DFT results

When Cu2CdI4 (space group P-42m, No. 111) is calculated with r²SCAN, the calculated lowest direct bandgap is 1.514 eV.

When ZrPt2SSe5 (space group Cm) is calculated with LAK, the calculated lowest direct bandgap is 1.182 eV.